Computed values

According to HSE06 hybrid DFT, the Y$_{Hf}$-W$_{Hf}$ complex in m-hafnium(IV) oxide (charge -1, spin 1, about C1 symmetry, nucleus: Hf with 7 O at 2.05 to 2.25 Å, 3.41 Å from the atom with the most spin) has an atomic spin population (Voronoi partitioning) of 0.004 electrons and a d contribution to the site's PAW-sphere spin magnetisation of 0.003 electrons.
At the DD-PBE0 on HSE06 geometries level, the C$_{O}$-C$_{O}$ complex in hafnium zirconate (space group No. 7) (polar orthorhombic phase, Hf and Zr in alternate (001) planes, charge -1, spin 1/2, on the O site with 2 Hf and 2 Zr at a mean 2.19 Å and the O site with 2 Hf and 2 Zr at a mean 2.19 Å, about C1 symmetry, nucleus: Hf with 6 O at 2.05 to 2.26 Å and 1 C at 2.33 Å, 3.57 Å from the atom with the most spin) (remark: this charge is never the stable one) shows an atomic spin population (Voronoi partitioning) of 0.051 electrons.
According to PBEsol on HSE06 geometries, the Li$_{i}$-Pt$_{Si}$ complex in elemental silicon (charge -1, spin 1, about Cs symmetry, nucleus: Si with 1 Pt at 2.35 Å, 3 Si at 2.35 to 2.40 Å and 1 Li at 2.69 Å, 2.35 Å from the atom with the most spin, mean of 2 alike) (remark: the ground state is unsure; sensitive to the k-mesh) has an atomic spin population (Voronoi partitioning) of 0.136 electrons.
According to r²SCAN on HSE06 geometries, the complex formed by Si-site vanadium and C-site P in 4H-carborundum (4H polytype, charge +1, spin 1/2, on the quasi-cubic site of C and the quasi-cubic site of Si, about Cs symmetry, nucleus: V with 4 C at 1.89 to 2.40 Å, 1 P at 2.31 Å and 1 Si at 2.63 Å, part of the defect and with the most spin) has an atomic spin population (Voronoi partitioning) of 0.922 electrons.